DFT results

According to mBEEF, Y₄Ni₃RuGa (space group #8) (remark: doubtful: it includes the strain energy of another functional's geometry) has an energy of mixing from Y4Ni4Ga and Y4Ru4Ga in the C2/m structure of -14.55 meV/atom.